| crystal | space group | system | theory | remark | result |
|---|---|---|---|---|---|
| Zn2AuLaSi | #5 | substitutional Al on the Si site (AlSi), sublattice concentration 1/5 | r²SCAN | - | density of states within about 0.4 eV of the Fermi level 0.375 states/eV per atom |
| In2Ag5Au | #55 | neutral missing In atom (VIn), 32-atom simulation cell | mBEEF | - | density of states within about 0.4 eV of the Fermi level 0.281 states/eV per atom |
| NiCu2V18P3 | #143 | - | HSE06 | - | density of states within about 0.4 eV of the Fermi level 0.740 states/eV per atom |
| In4Hf3 | #127 | substitutional Sc on the Hf site (ScHf) (10-fold site), sublattice concentration 1/12 | LDA | - | density of states within about 0.4 eV of the Fermi level 0.676 states/eV per atom |
| IrNi2 | I4/mmm | Pt substituting for Ir, 20% Pt | WC | - | density of states within about 0.4 eV of the Fermi level 1.734 states/eV per atom |
| SnCuAu4Mg2 | #166 | - | LDA | - | density of states within about 0.4 eV of the Fermi level 0.291 states/eV per atom |
| Pd3La2Ca | #123 | substitutional Sr on the La site (SrLa), sublattice concentration 1/8 | MVS | - | density of states within about 0.4 eV of the Fermi level 0.571 states/eV per atom |
| Ru3Mo2Si3Ge2 | #10 | - | PBEsol | - | density of states within about 0.4 eV of the Fermi level 0.630 states/eV per atom |
| L10 AuCu | P4/mmm | Sc substituting for Cu, 1 in 16 | optB88-vdW | - | density of states within about 0.4 eV of the Fermi level 0.311 states/eV per atom |
| Ga9ScY2 | #123 | substitutional Lu on the Y site (LuY), sublattice concentration 1/4 | HSE06 | - | density of states within about 0.4 eV of the Fermi level 0.327 states/eV per atom |
| L12 TiAl3 | Pm-3m | Zn substituting for Al, 1 in 24 | PBEsol | - | density of states within about 0.4 eV of the Fermi level 0.538 states/eV per atom |
| BaSr2Zn | C2/m | - | HISS | - | density of states within about 0.4 eV of the Fermi level 0.848 states/eV per atom |
| TaMo | I4/mmm | Nb substituting for Ta (8-fold site), 1 in 16 | r²SCAN | - | density of states within about 0.4 eV of the Fermi level 0.642 states/eV per atom |
| Ba2Au4In3Sb | C222 | - | HSEsol | - | density of states within about 0.4 eV of the Fermi level 0.447 states/eV per atom |
| rock-salt HfN | - | - | r²SCAN | - | density of states within about 0.4 eV of the Fermi level 0.294 states/eV per atom |
| Al6Ni2Pt3Co | #12 | substitutional Cd on the Al site (CdAl) (next to 2 Co, 2 Ni and 4 Pt), sublattice concentration 1/12 | LDA | not the ground state | density of states within about 0.4 eV of the Fermi level 0.475 states/eV per atom; spin polarisation near the Fermi level -6.24 %; net spin moment of the cell 1.092 μB; largest spin moment on one atom 0.520 μB |
| InZnTi4O2 | #187 | neutral Ti antisite on the In site (TiIn), 32-atom simulation cell | r²SCAN | - | density of states within about 0.4 eV of the Fermi level 0.590 states/eV per atom |
| YRh3P | I4mm | - | HSE06 | - | density of states within about 0.4 eV of the Fermi level 0.406 states/eV per atom |
| A15 IrMo3 | - | substitutional Pt on the Ir site (PtIr), sublattice concentration 1/8 | LDA | - | density of states within about 0.4 eV of the Fermi level 1.095 states/eV per atom |
| Pt3CaB | #187 | neutral missing Pt atom (VPt), 30-atom simulation cell | r²SCAN | - | density of states within about 0.4 eV of the Fermi level 0.221 states/eV per atom |
| Al5Ni3Pt2 | #123 | neutral missing Ni atom (VNi) (8-fold site), 40-atom simulation cell | vdW-DF2 | - | density of states within about 0.4 eV of the Fermi level 0.391 states/eV per atom |
| SmKS2 | #166 | substitutional Y on the Sm site (YSm), sublattice concentration 1/7 | PBEsol | - | density of states within about 0.4 eV of the Fermi level 1.455 states/eV per atom; spin polarisation near the Fermi level 99.77 %; net spin moment of the cell 30 μB; largest spin moment on one atom 5.219 μB |
| Ba3Cu4P4 | P-3m1 | neutral P vacancy (4-fold site), 33-atom cell | SOGGA | - | density of states within about 0.4 eV of the Fermi level 0.337 states/eV per atom |
| AlAu5Ca | #119 | - | SCAN+rVV10 | - | density of states within about 0.4 eV of the Fermi level 0.320 states/eV per atom |